Simulation summary

Compound, Case, Theory, Remark, net growth per cycle of molybdenum at a deposition temperature of 100 °C [atoms/nm²]
thermal ALD of Mo on Mo(110) using Mo(CH2CHCHCH2)3 and N2H4, "doses: 10 Pa for 2 s then 100 Pa for 10 s, with 5 s purges", a mean-field microkinetic model on RPBE//rev-vdW-DF2 (worse than guessing on published processes), "this model missed its lab check; the precursor already loosens a ligand as it lands; the model has no sink for the precursor's carbon, so any that stays limits growth; saturation is unsure, as dense layers rebuild the surface; no growth of Mo, with solid MoN favoured; that may be false, as this functional puts deposition too far uphill", 0.00